1. TeO2 (space group Pmc21): r2SCAN+rVV10 minimum optical vibrational frequency -45 cm-1, max. Gamma-point phonon frequency (incl. LO/TO splitting) 794 cm-1
2. matlockite (PbClF) (space group P4/nmm): r2SCAN+rVV10 minimum optical vibrational frequency 48 cm-1, highest phonon frequency 359 cm-1
3. 2H-PbI2: r2SCAN+rVV10 minimum optical vibrational frequency 59 cm-1, max. Gamma-point phonon frequency (incl. LO/TO splitting) 125 cm-1
4. IrNbO2Cl4 (space group C2/m): r2SCAN+rVV10 minimum optical vibrational frequency -132 cm-1, max. Gamma-point phonon frequency (incl. LO/TO splitting) 935 cm-1